Simulation summary

## Ag5(PO4)Se (P4/nmm)
r²SCAN results
11 component of the elastic stiffness tensor in Voigt notation: 88.6 GPa
12 component of the elastic stiffness tensor in Voigt notation: 56.2 GPa
13 component of the elastic stiffness tensor in Voigt notation: 60.4 GPa
33 component of the elastic stiffness tensor in Voigt notation: 99.7 GPa
44 component of the elastic stiffness tensor in Voigt notation: 25.8 GPa
66 component of the elastic stiffness tensor in Voigt notation: 27.2 GPa